Relaxed structures from a DFT study of Be on Ga's site at the threading screw (c-type) dislocation in GaN (P63mc)

They can include metastable forms and reference structures, such as a clean host or a free molecule. Learned potentials proposed many of the starting structures, and made any amorphous part.

The defect in the dipole's cell (BeGa335N336, charge +1), relaxed in r2SCAN:
672
Lattice="17.5781 -19.2567 2.5678 20.6375 19.2567 -2.5087 0 0 10.3674" pbc="T T T"
N 15.373 13.305 -1.383
N 16.962 10.537 -1.335
N 23.312 10.556 -1.308
N 24.894 13.324 -1.296
N 20.138 10.547 -1.243
N 18.543 13.311 -1.185
N 21.72 13.319 -1.161
N 23.292 16.089 -0.992
Ga 13.747 8.702 -0.913
Ga 26.52 8.725 -0.899
N 20.117 16.08 -0.945
Ga 15.343 11.451 -0.794
Ga 15.344 5.951 -0.656
Ga 24.921 5.982 -0.688
Ga 16.94 8.701 -0.681
Ga 23.329 8.721 -0.672
Ga 24.924 11.472 -0.738
Ga 20.137 8.71 -0.598
Ga 18.536 11.454 -0.616
Ga 21.731 11.464 -0.599
Ga 16.935 14.203 -0.567
Ga 18.542 5.961 -0.507
Ga 21.737 5.967 -0.511
Ga 20.129 14.207 -0.458
Ga 23.322 14.217 -0.512
N 4.252 3.241 -0.252
Ga 16.953 3.213 -0.323
Ga 20.145 3.222 -0.271
Ga 23.336 3.225 -0.333
Ga 18.526 16.95 -0.233
Ga 21.709 16.961 -0.224
Ga 12.197 0.462 0.02
Ga 15.382 0.468 -0.005
Ga 18.565 0.47 0.012
Ga 21.738 0.48 0.027
N 32.826 3.211 0.002
Ga 24.9 0.485 0.07
N 7.498 3.232 0.057
N 9.264 0.389 0.233
Ga 2.639 2.287 0.23
Ga 17.002 -2.284 0.327
Ga 23.372 -2.27 0.408
Ga 5.832 2.287 0.351
Ga 34.473 2.26 0.389
N 28.22 -3.134 0.54
Ga 13.821 -2.283 0.481
N 9.055 5.956 0.503
N 31.248 5.983 0.457
N 29.63 3.268 0.592
Ga 26.544 -2.154 0.714
Ga 31.275 2.278 0.664
N 10.621 8.715 0.7
N 29.656 8.729 0.723
Ga 24.978 -5.002 0.793
N 8.946 -3.147 0.771
N 10.741 3.218 0.808
Ga 32.883 5.031 0.84
N 7.428 -5.928 0.912
Ga 12.241 -5.022 0.903
Ga 10.631 -2.244 0.934
Ga 9.053 2.386 0.871
Ga 7.397 5.034 0.872
N 28.066 5.962 0.912
N 12.223 5.951 0.974
N 13.79 8.71 1.043
Ga 10.649 -7.769 1.133
Ga 26.564 -7.776 1.09
N 26.483 8.725 1.057
Ga 28.136 -4.99 1.21
N 31.377 -3.167 1.17
Ga 8.987 7.783 1.153
N 15.383 11.456 1.159
N 24.897 11.491 1.217
N 5.813 -3.167 1.311
N 26.52 3.142 1.309
Ga 29.733 5.065 1.29
N 15.372 5.925 1.302
N 24.909 5.939 1.268
N 16.963 8.692 1.274
N 23.316 8.711 1.282
N 18.552 11.462 1.337
Ga 9.061 -4.985 1.357
N 28.767 0.587 1.392
N 13.801 3.14 1.44
Ga 10.584 5.027 1.392
N 18.555 5.931 1.449
N 21.743 5.928 1.444
N 20.142 8.699 1.356
N 21.725 11.474 1.355
N 16.971 14.227 1.387
N 23.307 14.248 1.443
Ga 7.476 -7.772 1.489
Ga 29.731 -7.784 1.454
N 34.52 -3.172 1.527
Ga 29.741 -2.239 1.533
Ga 12.162 7.791 1.54
Ga 28.113 7.804 1.53
N 20.135 14.233 1.495
N 23.371 3.137 1.626
N 16.974 3.167 1.634
Ga 31.32 -5.047 1.694
N 7.163 -0.373 1.659
N 20.162 3.173 1.685
Ga 13.748 10.547 1.652
Ga 26.521 10.562 1.707
N 18.547 16.991 1.72
N 21.713 16.999 1.73
Ga 5.875 -5.034 1.779
N 4.166 -0.393 1.803
N 29.672 -0.167 1.81
Ga 28.206 2.411 1.785
Ga 26.529 5.04 1.794
Ga 15.344 7.786 1.842
Ga 24.931 7.799 1.839
Ga 15.358 13.268 1.847
Ga 7.396 -2.254 1.884
N 1.028 -0.413 1.854
N 32.892 -0.379 1.885
N 36.078 -0.417 1.926
Ga 13.751 5.03 1.87
Ga 16.946 10.53 1.895
Ga 23.334 10.551 1.922
Ga 24.928 13.314 1.932
N 12.248 0.292 1.976
N 15.41 0.396 1.95
N 18.583 0.417 1.967
N 21.764 0.416 1.983
Ga 18.544 7.789 1.998
Ga 21.742 7.791 1.998
Ga 20.141 10.539 1.987
Ga 18.542 13.282 2.043
N 25.033 0.289 2.054
Ga 12.23 2.221 2.055
Ga 16.949 5.042 2.1
Ga 23.349 5.027 2.08
Ga 21.734 13.296 2.067
N 18.614 -16.024 2.25
Ga 4.251 -2.282 2.185
Ga 32.919 -2.298 2.167
N 2.623 2.35 2.186
Ga 20.148 5.045 2.165
Ga 23.325 16.053 2.235
N 15.403 -16.033 2.305
N 17.009 -2.337 2.281
N 20.196 -2.33 2.272
Ga 8.805 0.343 2.306
Ga 24.972 2.214 2.301
Ga 15.38 2.289 2.32
N 34.448 2.339 2.349
N 5.808 2.38 2.3
Ga 20.133 16.035 2.283
N 13.832 -2.361 2.432
N 23.384 -2.343 2.364
Ga 18.564 2.299 2.402
Ga 21.758 2.299 2.404
N 17.005 -13.291 2.5
N 20.215 -13.285 2.509
N 18.608 -5.074 2.489
N 21.803 -5.072 2.544
N 13.798 -13.291 2.647
N 18.609 -10.551 2.605
N 17.009 -7.815 2.629
N 20.21 -7.811 2.62
N 15.415 -5.081 2.583
Ga 2.608 0.461 2.588
Ga 5.72 0.473 2.581
N 31.236 2.395 2.642
N 23.429 -13.286 2.691
N 15.405 -10.554 2.679
N 21.817 -10.546 2.685
N 25.005 -5.057 2.748
N 26.574 -2.231 2.657
Ga 16.998 -0.454 2.704
Ga 20.168 -0.45 2.714
Ga 34.513 0.442 2.695
Ga 37.67 0.451 2.669
Ga 17.025 -16.976 2.802
N 13.812 -7.815 2.79
N 23.413 -7.801 2.762
Ga 13.842 -0.459 2.753
Ga 23.336 -0.452 2.75
Ga 31.451 0.536 2.781
N 8.967 2.27 2.827
N 7.425 5.062 2.826
N 32.849 5.075 2.796
N 12.205 -10.533 2.9
N 25.02 -10.543 2.92
N 12.229 -5.092 2.856
N 10.675 -2.422 2.894
N 26.606 -7.779 3.047
Ga 18.603 -3.205 2.984
Ga 21.778 -3.203 3.032
Ga 4.208 3.213 2.974
Ga 15.425 -14.227 3.122
Ga 18.613 -14.221 3.058
Ga 21.798 -14.219 3.146
N 10.607 -7.773 3.09
Ga 15.437 -3.211 3.067
Be 26.069 -0.731 3.055
Ga 10.716 -0.535 3.106
N 9.033 7.771 3.11
Ga 17.019 -11.472 3.234
Ga 20.204 -11.466 3.239
Ga 17.022 -5.963 3.204
Ga 20.199 -5.959 3.189
N 28.193 -4.993 3.166
Ga 24.968 -3.192 3.206
Ga 32.887 3.206 3.223
Ga 15.429 -8.72 3.338
Ga 18.611 -8.715 3.257
Ga 21.795 -8.709 3.327
Ga 23.381 -5.948 3.321
N 9.007 -4.994 3.317
Ga 7.381 3.181 3.269
N 29.636 5.014 3.255
Ga 13.832 -11.466 3.38
Ga 23.388 -11.465 3.404
N 7.43 -7.758 3.447
N 29.778 -7.771 3.411
Ga 13.85 -5.973 3.38
Ga 12.298 -3.241 3.361
N 10.629 4.974 3.354
Ga 24.977 -8.705 3.544
N 29.906 -2.322 3.493
N 12.204 7.757 3.498
N 28.069 7.787 3.486
Ga 12.24 -8.7 3.563
Ga 26.558 -5.932 3.62
N 31.396 -5.052 3.644
N 13.785 10.536 3.608
Ga 10.658 -11.451 3.669
Ga 10.652 -5.934 3.72
N 5.842 -4.984 3.737
Ga 28.143 -3.138 3.7
N 27.958 2.215 3.714
N 26.467 5.02 3.749
Ga 8.981 5.927 3.727
Ga 31.292 5.945 3.689
N 26.487 10.557 3.663
N 7.427 -2.173 3.843
N 13.796 4.989 3.828
N 15.375 7.768 3.798
N 24.898 7.789 3.793
N 16.963 10.537 3.848
N 15.374 13.305 3.799
Ga 9.062 -8.694 3.891
Ga 28.148 -8.705 3.876
Ga 29.638 3.193 3.872
Ga 10.572 8.701 3.927
N 20.138 10.548 3.941
N 23.313 10.554 3.876
N 24.894 13.323 3.888
Ga 29.727 -5.942 4.046
Ga 9.078 -3.166 3.975
N 12.243 2.178 4
Ga 10.567 3.139 4
N 23.308 5.025 4.033
N 18.552 7.779 3.951
N 21.727 7.786 3.951
Ga 29.701 8.718 3.95
N 18.543 13.312 3.998
N 21.72 13.319 4.022
Ga 7.476 -5.932 4.139
N 32.987 -2.259 4.118
N 4.254 -2.235 4.141
N 16.966 5.013 4.054
N 20.14 5.023 4.118
Ga 28.104 5.967 4.137
N 24.87 2.262 4.243
Ga 12.154 5.934 4.201
N 20.115 16.08 4.239
N 23.292 16.089 4.192
N 15.382 2.248 4.274
Ga 13.748 8.701 4.271
Ga 26.52 8.723 4.286
Ga 31.37 -3.273 4.388
N 18.557 2.264 4.356
N 21.726 2.268 4.358
Ga 15.343 11.451 4.388
Ga 24.924 11.471 4.446
Ga 5.896 -3.178 4.536
Ga 29.835 -0.66 4.473
N 2.649 0.501 4.54
N 5.85 0.535 4.514
Ga 26.498 3.236 4.538
Ga 15.343 5.951 4.528
Ga 24.922 5.975 4.496
Ga 16.94 8.702 4.502
Ga 23.33 8.719 4.511
N 34.52 0.486 4.649
N 37.683 0.491 4.622
Ga 20.137 8.711 4.585
Ga 18.536 11.455 4.567
Ga 21.732 11.464 4.585
Ga 16.934 14.202 4.618
N 13.774 -0.509 4.709
N 16.971 -0.492 4.658
N 20.147 -0.486 4.667
N 23.289 -0.491 4.706
N 26.323 -0.539 4.677
N 31.38 0.44 4.712
Ga 27.901 0.478 4.75
Ga 13.742 3.201 4.662
Ga 18.541 5.961 4.677
Ga 21.734 5.97 4.67
Ga 20.129 14.207 4.726
Ga 23.322 14.217 4.672
N 17.01 -16.92 4.759
Ga 34.528 -3.238 4.754
Ga 23.322 3.235 4.842
N 18.591 -3.23 4.939
Ga 7.508 -0.404 4.898
N 4.253 3.241 4.931
Ga 16.951 3.214 4.86
Ga 20.141 3.222 4.911
Ga 18.521 16.95 4.95
N 18.607 -14.176 5.012
N 15.387 -3.234 5.023
N 21.791 -3.23 4.987
Ga 4.263 -0.451 5.037
Ga 21.708 16.96 4.96
N 15.407 -14.183 5.077
N 21.805 -14.166 5.099
N 20.205 -5.968 5.142
Ga 1.068 -0.465 5.083
Ga 32.961 -0.518 5.118
N 10.464 -0.406 5.086
N 17.006 -11.444 5.188
N 20.21 -11.439 5.193
N 18.607 -8.706 5.21
N 17.001 -5.97 5.158
N 24.994 -3.233 5.169
Ga 36.111 -0.48 5.154
Ga 12.196 0.462 5.204
Ga 15.379 0.468 5.179
Ga 18.558 0.47 5.196
Ga 21.72 0.478 5.216
Ga 24.85 0.507 5.193
N 7.498 3.232 5.241
N 32.827 3.219 5.184
N 13.804 -11.445 5.335
N 15.402 -8.707 5.292
N 21.813 -8.705 5.281
N 13.792 -5.965 5.336
N 23.412 -5.967 5.278
N 12.163 -3.207 5.325
N 23.413 -11.447 5.358
N 9.264 0.388 5.417
Ga 2.64 2.288 5.414
Ga 15.429 -16.058 5.532
Ga 18.61 -16.05 5.478
N 12.197 -8.704 5.519
N 25.016 -8.714 5.5
Ga 16.999 -2.285 5.511
Ga 20.181 -2.282 5.501
Ga 5.833 2.286 5.535
N 10.607 -11.468 5.626
N 26.613 -5.952 5.579
Ga 23.36 -2.272 5.59
Ga 34.478 2.267 5.572
N 31.232 5.96 5.644
Ga 17.017 -13.302 5.729
Ga 20.199 -13.296 5.738
N 10.588 -5.937 5.679
Ga 18.603 -5.038 5.719
N 28.232 -3.164 5.668
Ga 13.82 -2.283 5.665
N 9.054 5.954 5.687
Ga 18.609 -10.546 5.835
N 9.018 -8.704 5.848
N 28.196 -8.721 5.833
Ga 15.421 -5.039 5.814
Ga 21.787 -5.036 5.774
Ga 26.527 -2.248 5.816
N 29.586 3.19 5.809
Ga 13.838 -13.299 5.874
Ga 23.381 -13.301 5.917
Ga 15.425 -10.547 5.909
Ga 21.794 -10.544 5.915
Ga 17.016 -7.793 5.86
Ga 20.2 -7.791 5.85
Ga 31.283 2.277 5.851
N 10.62 8.71 5.884
N 29.654 8.726 5.906
Ga 13.831 -7.791 6.021
Ga 23.385 -7.79 5.991
N 29.779 -5.943 6.003
Ga 24.963 -5.025 5.988
N 8.945 -3.148 5.955
N 10.741 3.217 5.991
Ga 32.882 5.03 6.027
Ga 24.979 -10.553 6.147
Ga 12.239 -10.544 6.129
N 7.427 -5.929 6.096
Ga 12.239 -5.023 6.088
Ga 10.631 -2.244 6.119
Ga 9.053 2.385 6.055
Ga 7.397 5.033 6.056
N 28.062 5.957 6.091
N 12.222 5.949 6.158
N 13.791 8.703 6.227
N 26.485 8.725 6.241
Ga 10.648 -7.771 6.317
Ga 26.563 -7.784 6.272
N 31.364 -3.164 6.333
Ga 8.986 7.78 6.336
N 15.388 11.443 6.342
Ga 28.132 -5 6.382
N 24.898 11.491 6.401
Ga 9.06 -4.986 6.54
N 5.812 -3.167 6.495
N 26.502 3.159 6.496
Ga 29.71 5.027 6.47
N 15.372 5.923 6.485
N 24.906 5.944 6.451
N 16.964 8.688 6.457
N 20.14 8.702 6.539
N 23.315 8.713 6.465
N 18.552 11.462 6.521
N 21.725 11.475 6.538
Ga 29.733 -7.787 6.637
N 13.8 3.139 6.624
Ga 10.584 5.025 6.575
N 18.553 5.932 6.632
N 21.734 5.94 6.626
N 16.972 14.223 6.572
N 23.307 14.249 6.627
Ga 7.475 -7.773 6.673
N 34.514 -3.172 6.712
Ga 12.162 7.788 6.724
Ga 28.114 7.8 6.713
N 20.136 14.233 6.679
Ga 29.688 -2.293 6.75
N 7.162 -0.373 6.843
N 28.204 0.324 6.836
N 16.972 3.166 6.818
N 23.337 3.173 6.801
Ga 13.751 10.538 6.836
Ga 31.321 -5.043 6.871
N 20.155 3.176 6.868
Ga 26.522 10.562 6.891
N 18.543 16.99 6.903
N 21.711 16.999 6.914
Ga 5.875 -5.034 6.963
N 1.028 -0.413 7.038
N 4.166 -0.393 6.987
Ga 28.131 2.263 6.958
Ga 26.532 5.044 6.977
Ga 15.345 7.783 7.026
Ga 24.931 7.802 7.021
Ga 15.366 13.252 7.03
Ga 7.396 -2.254 7.068
N 32.896 -0.388 7.078
N 36.075 -0.416 7.112
N 29.52 -0.31 7.104
N 15.41 0.396 7.135
Ga 13.751 5.028 7.054
Ga 16.949 10.524 7.079
Ga 23.334 10.553 7.105
Ga 24.929 13.314 7.115
N 12.248 0.291 7.16
N 18.584 0.418 7.152
N 21.768 0.423 7.174
N 24.96 0.406 7.15
Ga 12.23 2.22 7.239
Ga 18.544 7.788 7.182
Ga 21.739 7.798 7.182
Ga 20.141 10.541 7.171
Ga 18.544 13.281 7.227
Ga 16.949 5.042 7.284
Ga 20.145 5.048 7.348
Ga 23.338 5.051 7.266
Ga 21.735 13.297 7.251
N 18.616 -16.023 7.433
Ga 4.251 -2.282 7.369
Ga 32.901 -2.311 7.352
N 2.624 2.35 7.37
Ga 23.324 16.053 7.419
N 15.407 -16.029 7.489
N 17.011 -2.337 7.465
N 20.2 -2.327 7.456
N 23.403 -2.321 7.55
Ga 8.805 0.343 7.49
Ga 15.379 2.288 7.504
Ga 24.936 2.304 7.471
N 34.452 2.337 7.531
N 5.808 2.38 7.484
Ga 20.13 16.036 7.466
N 13.832 -2.362 7.616
Ga 18.561 2.299 7.586
Ga 21.748 2.307 7.59
N 17.006 -13.29 7.683
N 20.216 -13.284 7.693
N 18.609 -5.072 7.672
N 21.806 -5.064 7.728
N 13.796 -13.29 7.83
N 18.61 -10.55 7.789
N 17.009 -7.814 7.813
N 20.211 -7.808 7.804
N 15.415 -5.081 7.767
N 26.627 -2.348 7.799
Ga 2.608 0.461 7.772
Ga 5.72 0.474 7.765
N 31.249 2.409 7.83
N 23.428 -13.287 7.875
N 15.404 -10.553 7.863
N 21.817 -10.545 7.869
N 23.412 -7.8 7.946
N 25.001 -5.047 7.944
Ga 13.842 -0.459 7.937
Ga 16.999 -0.454 7.888
Ga 20.172 -0.447 7.898
Ga 23.357 -0.433 7.942
Ga 26.538 -0.448 7.921
Ga 34.506 0.44 7.887
Ga 31.4 0.537 7.876
Ga 37.668 0.451 7.854
Ga 17.028 -16.974 7.986
N 13.81 -7.818 7.974
N 12.228 -5.093 8.04
N 8.967 2.27 8.011
N 7.425 5.063 8.01
N 32.855 5.077 7.982
N 12.2 -10.541 8.084
N 25.017 -10.547 8.103
N 10.675 -2.423 8.078
Ga 18.614 -14.22 8.242
N 26.6 -7.794 8.228
Ga 18.607 -3.203 8.168
Ga 21.789 -3.193 8.211
Ga 4.208 3.213 8.158
Ga 15.426 -14.224 8.306
Ga 21.798 -14.219 8.33
N 10.607 -7.774 8.274
N 28.187 -5.049 8.347
Ga 15.438 -3.211 8.251
Ga 10.715 -0.536 8.289
N 9.033 7.772 8.294
Ga 17.019 -11.47 8.418
Ga 20.204 -11.466 8.423
Ga 18.612 -8.714 8.441
Ga 17.022 -5.962 8.388
Ga 20.201 -5.954 8.372
Ga 24.981 -3.169 8.406
Ga 32.898 3.206 8.41
N 29.645 5.049 8.424
Ga 15.429 -8.719 8.522
Ga 21.795 -8.708 8.511
Ga 23.38 -5.945 8.507
N 9.007 -4.994 8.501
Ga 12.298 -3.241 8.545
Ga 7.381 3.181 8.454
N 10.629 4.974 8.537
Ga 13.831 -11.466 8.564
Ga 23.386 -11.467 8.588
N 7.431 -7.759 8.63
N 29.78 -7.79 8.594
Ga 13.85 -5.974 8.564
Ga 12.238 -8.703 8.746
Ga 24.972 -8.711 8.728
N 29.892 -2.517 8.682
N 12.203 7.758 8.682
N 28.07 7.793 8.67
Ga 26.546 -5.954 8.803
N 31.409 -5.086 8.824
N 13.784 10.538 8.793
N 26.487 10.559 8.846
Ga 10.651 -11.464 8.851
Ga 10.652 -5.935 8.904
N 5.842 -4.984 8.921
Ga 28.132 -3.235 8.943
N 27.979 2.294 8.924
N 26.466 5.039 8.933
Ga 8.981 5.928 8.911
Ga 31.299 5.959 8.866
N 7.427 -2.173 9.027
Ga 29.66 3.237 9.02
N 13.796 4.989 9.012
N 15.374 7.768 8.982
N 24.897 7.795 8.976
Ga 9.062 -8.696 9.075
Ga 28.146 -8.712 9.06
N 18.552 7.778 9.135
N 21.727 7.785 9.136
Ga 10.572 8.703 9.111
Ga 29.703 8.722 9.133
Ga 29.735 -5.965 9.227
Ga 9.078 -3.167 9.159
Ga 29.736 -0.722 9.209
N 12.244 2.178 9.184
Ga 10.568 3.14 9.184
N 16.967 5.013 9.238
N 23.311 5.023 9.22
Ga 7.476 -5.933 9.323
N 32.973 -2.277 9.301
N 4.253 -2.235 9.325
N 20.142 5.023 9.302
Ga 28.108 5.974 9.322
N 24.886 2.257 9.428
Ga 12.154 5.934 9.385
N 15.384 2.248 9.458
N 18.561 2.264 9.541
N 21.733 2.271 9.543
Ga 31.384 -3.319 9.597
Ga 5.896 -3.178 9.72
N 2.645 0.5 9.725
N 5.849 0.535 9.698
Ga 26.496 3.26 9.723
N 16.977 -0.491 9.842
N 31.28 0.373 9.845
N 34.488 0.475 9.838
N 37.672 0.488 9.807
Ga 13.743 3.201 9.846
N 17.011 -16.92 9.943
Ga 34.524 -3.238 9.936
N 13.776 -0.508 9.893
N 20.161 -0.484 9.851
N 23.332 -0.477 9.897
N 26.449 -0.446 9.917
Ga 28.018 0.582 9.893
N 18.596 -3.228 10.122
Ga 7.508 -0.403 10.082
N 18.608 -14.176 10.196
N 15.39 -3.233 10.207
N 21.801 -3.223 10.167
Ga 4.261 -0.451 10.221
N 15.409 -14.183 10.261
N 21.805 -14.165 10.283
N 17.003 -5.968 10.342
N 20.21 -5.965 10.326
Ga 1.062 -0.465 10.266
Ga 32.894 -0.514 10.277
Ga 36.093 -0.481 10.336
N 10.465 -0.406 10.269
N 17.008 -11.443 10.371
N 20.211 -11.437 10.377
N 18.609 -8.704 10.394
N 25.035 -3.185 10.366
N 13.806 -11.443 10.519
N 23.414 -11.445 10.542
N 15.404 -8.706 10.476
N 21.817 -8.701 10.465
N 13.794 -5.963 10.52
N 23.422 -5.954 10.463
N 12.164 -3.207 10.508
Ga 15.431 -16.058 10.715
Ga 18.611 -16.05 10.662
N 12.199 -8.7 10.702
N 25.018 -8.71 10.685
Ga 20.187 -2.281 10.684
N 10.612 -11.457 10.807
N 26.619 -5.945 10.762
Ga 17.019 -13.301 10.913
Ga 20.2 -13.294 10.922
N 10.588 -5.936 10.863
Ga 18.606 -5.036 10.902
Ga 18.61 -10.544 11.019
N 9.019 -8.701 11.031
N 28.195 -8.719 11.018
Ga 17.018 -7.791 11.043
Ga 20.203 -7.788 11.034
Ga 15.423 -5.038 10.997
Ga 21.791 -5.03 10.958
Ga 13.842 -13.297 11.058
Ga 23.381 -13.299 11.101
Ga 15.427 -10.545 11.093
Ga 21.796 -10.541 11.098
Ga 13.833 -7.789 11.204
Ga 23.39 -7.782 11.175
N 29.779 -5.938 11.186
Ga 12.243 -10.539 11.311
Ga 24.98 -10.549 11.331
